Calculated properties

| crystal | case | functional | remark | result |
|---|---|---|---|---|
| non-crystalline InGaZnO4 | O atom (bonded to 2 In and 1 Zn; 3.60 Å from the defect) at interstitial H (charge -1; as a hydroxyl; nearest metals Zn at 2.2 Å, Zn at 2.4 Å, In at 2.8 Å, Ga at 2.9 Å and Zn at 3.1 Å) | HSE06 on r2SCAN geometries | such values missed their lab check; a learned potential made the glass; metals trap two of the electrons, and in HSE06 such forms are almost never as stable as charge +1; includes a lasting rearrangement of the glass | ¹⁷O quadrupole coupling C_Q (eQV_zz/h) 4.57 MHz |
| amorphous In-Ga-O with In:Ga = 2:1 | In atom (neighbours O at 2.06, 2.18, 2.21, 2.34 and 2.52 Å; H at 1.76 Å; nearest metal Ga at 3.25 Å; 1.76 Å from the defect) at interstitial H (charge -1; as H on metal; nearest metals In at 1.8 Å, In at 2.2 Å, Ga at 2.3 Å, In at 2.6 Å and Ga at 3.5 Å) | r2SCAN meta-GGA | not checked against measurements; a learned potential made the glass; usually not the lowest form at this charge; without the cell's charged background, about 0.2 eV higher per unit of positive charge; with the core hole its sign may differ | In 1s binding energy shift in the initial-state approximation, relative to the In mean in the pristine film 0.16 eV; initial-state In 1s core-level shift (CLS) from the same atom's binding energy in the pristine structure -0.10 eV |